Simulation summary

amorphous Ga-Zn-O with Ga:Zn = 1:1, Zn atom (neighbours O at 1.88, 1.93, 2.01 and 2.25 Å; nearest metal Ga at 2.84 Å; 2.48 Å from the defect) at interstitial H (charge +1; as a hydroxyl; nearest metals Ga at 2.3 Å, Zn at 2.4 Å, Zn at 2.5 Å, Ga at 2.7 Å and Ga at 2.8 Å) by HSE06 ΔSCF on r²SCAN geometries (remark: not checked against measurements; a learned potential made the glass; without the cell's charged background, about 0.2 eV higher per unit of positive charge) => ΔBE(Zn 2p) relative to the Zn mean in the defect-free film 0.72 eV
bixbyite In2O3 in Ia-3, W on In's site next to Zn on In's site, charge +2, on the In site with 6 O at 2.13 to 2.23 Å, atom: Zn with 4 O at 1.96 to 2.15 Å, part of the defect by HSE06 ΔSCF on r²SCAN geometries (remark: such values missed their lab check, which had only other elements) => ΔE$_{B}$(Zn 2p) relative to Zn_In (q = -1) 1.38 eV
amorphous oxide with a metal composition of In:Ga:Zn = 2:1:2, Zn atom (neighbours O at 2.03, 2.04, 2.21 and 2.40 Å; H at 1.58 Å; nearest metal Zn at 2.68 Å; 1.58 Å from the defect) at two interstitial H from a split H2 (charge 0; as one H on metal and a hydroxyl; the metals nearest to either H are Zn at 1.6 Å, In at 2.7 Å, In at 2.8 Å, Zn at 2.8 Å and In at 3.1 Å) by r²SCAN ΔSCF (remark: not checked against measurements; a learned potential made the glass) => ΔBE(Zn 2p) relative to the Zn mean in the defect-free film 0.19 eV
amorphous oxide with a metal composition of In:Ga:Zn = 1:3:2, Zn atom (with a share of the trapped electrons; neighbours O at 1.94 and 1.97 Å; nearest metal Ga at 2.49 Å; 1.16 Å from the defect) at an O vacancy with one H 3.6 Å away (charge -1; as H on metal; the missing O was bonded to 1 Ga and 3 Zn; the metals nearest to the vacant site are Zn at 1.2 Å, Ga at 1.6 Å, Zn at 2.4 Å, Ga at 3.0 Å and Ga at 3.5 Å) by HSE06 ΔSCF on r²SCAN geometries (remark: not checked against measurements; a learned potential made the glass; metals trap two of the electrons, and in HSE06 such forms are almost never as stable as charge +1; without the cell's charged background, about 0.2 eV higher per unit of positive charge) => ΔBE(Zn 2p) relative to the Zn mean in the defect-free film 0.30 eV
amorphous Ga-Zn-O with Ga:Zn = 1:2, Zn atom (with a share of the trapped electrons; neighbours O at 1.94, 1.98 and 2.00 Å; nearest metal Zn at 2.50 Å; 1.76 Å from the defect) at an O vacancy with one H 3.9 Å away (charge -1; as H on metal; the missing O was bonded to 4 Zn; the metals nearest to the vacant site are Zn at 1.6 Å, Zn at 1.8 Å, Zn at 1.9 Å, Zn at 2.1 Å and Zn at 2.9 Å) by HSE06 ΔSCF on r²SCAN geometries (remark: not checked against measurements; a learned potential made the glass; it may ionize in a larger cell; metals trap two of the electrons, and in HSE06 such forms are almost never as stable as charge +1; without the cell's charged background, about 0.2 eV higher per unit of positive charge) => ΔBE(Zn 2p) relative to the Zn mean in the defect-free film -0.71 eV
amorphous In-Zn oxide (In:Zn = 1:3), Zn atom (neighbours O at 1.98, 2.00 and 2.03 Å; H at 1.59 Å; nearest metal Zn at 2.92 Å; 1.59 Å from the defect) at an O vacancy holding one H (charge -1; as H on metal; the missing O was bonded to 1 In and 3 Zn; nearest metals In at 1.7 Å, Zn at 1.9 Å, Zn at 2.0 Å, Zn at 2.2 Å and Zn at 3.1 Å) by HSE06 ΔSCF on r²SCAN geometries (remark: not checked against measurements; a learned potential made the glass; it may ionize in a larger cell; metals trap two of the electrons, and in HSE06 such forms are almost never as stable as charge +1; without the cell's charged background, about 0.2 eV higher per unit of positive charge) => ΔBE(Zn 2p) relative to the Zn mean in the defect-free film 0.14 eV
amorphous oxide with a metal composition of In:Ga:Zn = 2:3:1, Zn atom (with a share of the trapped electrons; neighbours O at 1.97, 2.00 and 2.10 Å; nearest metal In at 2.54 Å; 1.42 Å from the defect) at an O vacancy (charge 0; the missing O was bonded to 2 In, 1 Ga and 1 Zn; nearest metals Zn at 1.4 Å, In at 1.8 Å, In at 2.3 Å, Ga at 2.7 Å and Ga at 3.8 Å) by HSE06 ΔSCF on r²SCAN geometries (remark: not checked against measurements; a learned potential made the glass) => ΔBE(Zn 2p) relative to the Zn mean in the defect-free film 0.27 eV
amorphous In-Zn-O with In:Zn = 1:1, Zn atom (neighbours O at 1.95, 1.96, 1.97 and 2.05 Å; nearest metal Zn at 3.03 Å), pristine structure from quench run 7 by r²SCAN ΔSCF (remark: not checked against measurements; a learned potential made the glass) => ΔBE(Zn 2p) relative to the Zn mean in the defect-free film -0.02 eV
amorphous oxide with a metal composition of In:Ga:Zn = 3:1:2, nearest metal to an H on metal at interstitial H (charge -1) by LAK ΔSCF on r²SCAN geometries (remark: not checked against measurements; a learned potential made the glass; without the cell's charged background, about 0.2 eV higher per unit of positive charge; some sites aren't minima in HSE06; some sites include a lasting rearrangement of the glass; most sites probably have a lower form) => Zn 2p core-level binding energy shift relative to the Zn average in the defect-free film, averaged over the 6 sites bonded to 3 O and 1 H -0.01 eV, Zn 2p core-level binding energy shift relative to the Zn average in the defect-free film, averaged over the 7 sites bonded to 4 O and 1 H 0.09 eV
amorphous oxide with a metal composition of In:Ga:Zn = 4:1:1, Zn atom (neighbours O at 1.97, 2.09, 2.12 and 2.21 Å; H at 1.64 Å; nearest metal In at 2.79 Å; 1.64 Å from the defect) at interstitial H (charge -1; as H on metal; nearest metals Zn at 1.6 Å, In at 1.9 Å, Ga at 2.8 Å, In at 2.9 Å and Ga at 3.0 Å) by HSE06 ΔSCF on r²SCAN geometries (remark: not checked against measurements; a learned potential made the glass; usually not the lowest form at this charge; includes a lasting rearrangement of the glass; without the cell's charged background, about 0.2 eV higher per unit of positive charge) => ΔBE(Zn 2p) relative to the Zn mean in the defect-free film 0.27 eV
low-density amorphous InGaZnO$_{4}$ (5.24 g/cm³), Zn atom (with a share of the trapped electrons; neighbours O at 1.95, 2.00 and 2.27 Å; nearest metal Ga at 2.35 Å; 2.57 Å from the defect) at interstitial H (charge -1; as a hydroxyl; nearest metals Zn at 2.6 Å, In at 2.7 Å, Ga at 3.4 Å, Ga at 3.5 Å and Zn at 3.6 Å) by HSE06 ΔSCF on r²SCAN geometries (remark: not checked against measurements; a learned potential made the glass; metals trap two of the electrons, and in HSE06 such forms are almost never as stable as charge +1; includes a lasting rearrangement of the glass; without the cell's charged background, about 0.2 eV higher per unit of positive charge) => ΔBE(Zn 2p) relative to the Zn mean in the defect-free film 0.24 eV
amorphous oxide with a metal composition of In:Ga:Zn = 1:3:6, Zn atom (with a share of the trapped electrons; neighbours O at 1.97, 2.06 and 2.17 Å; nearest metal Zn at 2.51 Å; 3.75 Å from the defect) at interstitial H (charge -1; as a hydroxyl; nearest metals Zn at 2.3 Å, Zn at 2.3 Å, Zn at 2.6 Å, Zn at 2.7 Å and In at 2.8 Å) by HSE06 ΔSCF on r²SCAN geometries (remark: not checked against measurements; a learned potential made the glass; metals trap two of the electrons, and in HSE06 such forms are almost never as stable as charge +1; without the cell's charged background, about 0.2 eV higher per unit of positive charge) => ΔBE(Zn 2p) relative to the Zn mean in the defect-free film 0.26 eV
amorphous oxide with a metal composition of In:Ga:Zn = 2:1:3, Zn atom (neighbours O at 1.96, 1.97, 2.02 and 2.06 Å; nearest metal Zn at 2.67 Å), pristine structure from quench run 3 by r²SCAN ΔSCF (remark: not checked against measurements; a learned potential made the glass) => ΔBE(Zn 2p) relative to the Zn mean in the defect-free film 0.38 eV
zinc-blende ZnS in F-43m, interstitial H, charge +1, atom: Zn with 3 S at 2.25 Å, 2.1 Å from the defect by r²SCAN ΔSCF (remark: such values missed their lab check, which had only other elements) => Zn 2p core-level binding energy shift from the defect-free crystal 1.13 eV, Zn 2p BE shift due to initial-state effects, relative to the perfect lattice 1.22 eV, core-hole screening component of the zinc 2p XPS chemical shift vs. the defect-free crystal -0.09 eV
amorphous In-Zn oxide (In:Zn = 1:2), Zn atom (with a share of the trapped electrons; neighbours O at 2.00, 2.00 and 2.15 Å; nearest metal Zn at 2.35 Å; 3.92 Å from the defect) at interstitial H (charge -1; as a hydroxyl; nearest metals Zn at 2.2 Å, In at 2.5 Å, Zn at 2.5 Å, Zn at 2.6 Å and Zn at 2.7 Å) by LAK ΔSCF on r²SCAN geometries (remark: not checked against measurements; a learned potential made the glass; it may ionize in a larger cell; metals trap two of the electrons, and in HSE06 such forms are almost never as stable as charge +1; includes a lasting rearrangement of the glass; without the cell's charged background, about 0.2 eV higher per unit of positive charge) => ΔBE(Zn 2p) relative to the Zn mean in the defect-free film 0.10 eV
amorphous HfO$_{2}$ film on amorphous In$_{3}$GaZn$_{2}$O$_{8}$, Zn atom (bonded to 4 O at 1.89 to 1.98 Å; 3.9 Å from the defect's centre; 0.3 Å into the amorphous In3GaZn2O8 from the interface) at interstitial O (charge 0; 0.4 Å into the amorphous In3GaZn2O8 from the interface) in a stack by PBEsol ΔSCF on HSE06 geometries (remark: atoms' shifts narrowly missed their lab check; one small model of the interface) => Zn 2p binding energy shift relative to the average inside the defect-free amorphous In$_{3}$GaZn$_{2}$O$_{8}$ 0.00 eV, ΔE$_{init}$(Zn 2p) relative to the mean binding energy inside defect-free a-In$_{3}$GaZn$_{2}$O$_{8}$ 0.15 eV, core-hole screening part of the zinc 2p XPS peak shift from the mean position inside the defect-free amorphous In$_{3}$GaZn$_{2}$O$_{8}$ layer -0.15 eV
amorphous oxide with a metal composition of In:Ga:Zn = 10:1:1, Zn atom (neighbours O at 1.81, 1.88 and 1.98 Å; nearest metal In at 2.94 Å; 2.48 Å from the defect) at an O vacancy (charge +2; the missing O was bonded to 2 In and 1 Zn; nearest metals In at 2.4 Å, Zn at 2.5 Å, In at 2.6 Å, In at 3.3 Å and In at 3.6 Å) by HSE06 ΔSCF on r²SCAN geometries (remark: not checked against measurements; a learned potential made the glass; the structure isn't a minimum in HSE06; includes a lasting rearrangement of the glass; without the cell's charged background, about 0.2 eV higher per unit of positive charge) => ΔBE(Zn 2p) relative to the Zn mean in the defect-free film 0.62 eV
amorphous HfO$_{2}$ film on amorphous InGaZn$_{4}$O$_{7}$, Zn atom (bonded to 3 O at 1.95 to 2.10 Å and 2 F at 2.07 to 2.17 Å; bonded to the added F; 1.1 Å into the amorphous InGaZn4O7 from the interface) at an O vacancy with added 2 F (charge 0; 1.3 Å into the amorphous InGaZn4O7 from the interface) in a stack by HSE06 ΔSCF (remark: atoms' shifts narrowly missed their lab check; one small model of the interface) => Zn 2p binding energy shift relative to the average inside the defect-free amorphous InGaZn$_{4}$O$_{7}$ 0.30 eV
amorphous Ga-Zn oxide (Ga:Zn = 1:5), Zn atom (neighbours O at 1.91, 1.93, 2.00 and 2.02 Å; nearest metal Zn at 2.78 Å), defect-free, quenched sample 5 by r²SCAN ΔSCF (remark: not checked against measurements; a learned potential made the glass) => ΔBE(Zn 2p) relative to the Zn mean in the defect-free film -0.20 eV
amorphous oxide with a metal composition of In:Ga:Zn = 1:1:2, Zn atom (neighbours O at 1.92, 1.96, 2.06 and 2.09 Å; nearest metal Zn at 2.95 Å; 2.49 Å from the defect) at interstitial H (charge +1; as a hydroxyl; nearest metals Zn at 2.4 Å, Zn at 2.4 Å, Zn at 2.5 Å, In at 2.7 Å and Zn at 2.8 Å) by r²SCAN ΔSCF (remark: not checked against measurements; a learned potential made the glass; includes a lasting rearrangement of the glass; without the cell's charged background, about 0.2 eV higher per unit of positive charge) => ΔBE(Zn 2p) relative to the Zn mean in the defect-free film 0.09 eV
amorphous In-Zn oxide (In:Zn = 1:5), Zn atom (neighbours O at 2.00, 2.02 and 2.08 Å; H at 1.67 Å; nearest metal Zn at 2.58 Å; 1.67 Å from the defect) at an O vacancy holding one H (charge -1; as H on metal; the missing O was bonded to 4 Zn; nearest metals Zn at 1.7 Å, Zn at 1.8 Å, Zn at 1.9 Å, Zn at 2.1 Å and Zn at 3.2 Å) by HSE06 ΔSCF on r²SCAN geometries (remark: not checked against measurements; a learned potential made the glass; it may ionize in a larger cell; metals trap two of the electrons, and in HSE06 such forms are almost never as stable as charge +1; without the cell's charged background, about 0.2 eV higher per unit of positive charge) => ΔBE(Zn 2p) relative to the Zn mean in the defect-free film -0.13 eV
amorphous oxide with a metal composition of In:Ga:Zn = 5:1:3, Zn atom (with a share of the trapped electrons; neighbours O at 2.02, 2.02 and 2.04 Å; nearest metal In at 2.75 Å; 1.69 Å from the defect) at an O vacancy (charge 0; the missing O was bonded to 3 In and 1 Zn; nearest metals Zn at 1.7 Å, In at 2.0 Å, In at 2.2 Å, In at 2.8 Å and Zn at 3.0 Å) by r²SCAN ΔSCF (remark: not checked against measurements; a learned potential made the glass; it may ionize in a larger cell) => ΔBE(Zn 2p) relative to the Zn mean in the defect-free film -0.15 eV
amorphous Ga-Zn oxide (Ga:Zn = 5:1), Zn atom (neighbours O at 1.88, 1.91 and 2.03 Å; nearest metal Ga at 3.14 Å; 2.59 Å from the defect) at an O vacancy (charge +2; the missing O was bonded to 2 Ga and 1 Zn; nearest metals Ga at 2.1 Å, Ga at 2.5 Å, Zn at 2.6 Å, Ga at 2.9 Å and Ga at 3.3 Å) by LAK ΔSCF on r²SCAN geometries (remark: not checked against measurements; a learned potential made the glass; includes a lasting rearrangement of the glass; without the cell's charged background, about 0.2 eV higher per unit of positive charge) => ΔBE(Zn 2p) relative to the Zn mean in the defect-free film 0.78 eV
diamond cubic elemental silicon, Pt–Zn complex (PtSi–ZnSi), charge 0, atom: Zn with 3 Si at 2.35 Å and 1 Pt at 2.48 Å, part of the defect by r²SCAN ΔSCF (remark: such values missed their lab check, which had only other elements; one k-point can split like atoms by about 0.3 eV) => ΔE$_{B}$(Zn 2p) relative to Zn_Si (q = -2) 1.25 eV, initial-state Zn 2p binding-energy shift with respect to the Zn_Si defect with charge -2 1.19 eV, final-state contribution to the Zn 2p core-level shift relative to Zn on the Si site in charge state -2 0.06 eV
a-SiO$_{2}$ on a-InGaZnO$_{4}$ (model 2), Zn atom (bonded to 4 O at 1.90 to 2.09 Å; 3.2 Å from the defect's centre; 1.8 Å into the amorphous InGaZnO4 from the interface) at an O vacancy with added F (charge +1; 4.0 Å into the amorphous InGaZnO4 from the interface) in a stack by r²SCAN ΔSCF on HSE06 geometries (remark: atoms' shifts narrowly missed their lab check; one small model of the interface; includes a wider rearrangement of the stack; atoms move off their sites) => ΔE$_{B}$(Zn 2p) relative to the same atom in the defect-free system -0.04 eV
amorphous Ga-Zn-O with Ga:Zn = 2:1, metal atom (of those within 4 Å) whose 1s level changes most at an O vacancy (charge +2) by HSE06 ΔSCF on r²SCAN geometries (remark: not checked against measurements; a learned potential made the glass; without the cell's charged background, about 0.2 eV higher per unit of positive charge; some sites include a lasting rearrangement of the glass) => site-averaged Zn 2p CLS in 3-fold oxygen coordination (7 sites, site BE minus mean Zn BE in the defect-free film) 0.70 eV, site-averaged Zn 2p CLS in 4-fold oxygen coordination (4 sites, site BE minus mean Zn BE in the defect-free film) 0.43 eV
amorphous In-Ga-Zn oxide (In:Ga:Zn = 1:4:1), metal with a share of the trapped electrons at an O vacancy holding one H (charge -1; with two electrons trapped on metals) by LAK ΔSCF on r²SCAN geometries (remark: not checked against measurements; a learned potential made the glass; without the cell's charged background, about 0.2 eV higher per unit of positive charge; some sites may ionize in a larger cell; some sites include a lasting rearrangement of the glass; most sites are probably less stable than at charge +1) => Zn 2p core-level binding energy shift relative to the Zn average in the defect-free film (maximum over 4 sites where the atom is Zn) 0.38 eV
amorphous In-Ga-Zn oxide (In:Ga:Zn = 3:1:1), Zn atom (neighbours O at 1.94, 2.00, 2.15 and 2.17 Å; H at 1.68 Å; nearest metal In at 2.88 Å; 1.45 Å from the defect) at an O vacancy holding one H (charge +1; as H on metal; the missing O was bonded to 2 In and 2 Zn; nearest metals Zn at 1.5 Å, In at 2.2 Å, In at 2.3 Å, Zn at 2.3 Å and Zn at 3.4 Å) by HSE06 ΔSCF on r²SCAN geometries (remark: not checked against measurements; a learned potential made the glass; without the cell's charged background, about 0.2 eV higher per unit of positive charge) => ΔBE(Zn 2p) relative to the Zn mean in the defect-free film 0.00 eV
amorphous oxide with a metal composition of In:Ga:Zn = 1:1:4, Zn atom (neighbours O at 1.92, 1.93, 1.99 and 2.11 Å; nearest metal Zn at 2.91 Å; 2.34 Å from the defect) at interstitial H (charge +1; as a hydroxyl; nearest metals Zn at 2.3 Å, Ga at 2.6 Å, Ga at 2.7 Å, In at 2.9 Å and Zn at 2.9 Å) by r²SCAN ΔSCF (remark: not checked against measurements; a learned potential made the glass; without the cell's charged background, about 0.2 eV higher per unit of positive charge) => ΔBE(Zn 2p) relative to the Zn mean in the defect-free film -0.02 eV
zinc-blende gallium monoarsenide, As–Zn complex (AsGa–ZnGa), charge -1, atom: Zn with 4 As at 2.43 to 2.46 Å, part of the defect by r²SCAN ΔSCF (remark: such values missed their lab check, which had only other elements; one k-point can split like atoms by about 0.3 eV) => ΔE$_{B}$(Zn 2p) relative to Zn_Ga (q = -1) 0.08 eV, initial-state Zn 2p binding-energy shift with respect to the Zn_Ga defect with charge -1 0.10 eV, final-state contribution to the Zn 2p core-level shift relative to Zn on the Ga site in charge state -1 -0.02 eV
cuprite red copper oxide, Na–Zn complex (NaCu–ZnCu), charge +1, atom: Zn with 2 O at 1.83 to 1.86 Å, part of the defect by HSE06 ΔSCF on r²SCAN geometries (remark: such values missed their lab check, which had only other elements) => ΔE$_{B}$(Zn 2p) relative to Zn_Cu (q = +1) -0.29 eV
monoclinic gallium sesquioxide, S–Zn complex (SO–ZnGa), charge +1, on the O site with 3 Ga at 1.84 to 1.94 Å and the Ga site with 6 O at 1.94 to 2.07 Å, atom: Zn with 5 O at 1.96 to 2.14 Å and 1 S at 2.65 Å, part of the defect by PBEsol ΔSCF on r²SCAN geometries (remark: such values missed their lab check, which had only other elements) => ΔE$_{B}$(Zn 2p) relative to Zn_Ga (q = -1) 1.11 eV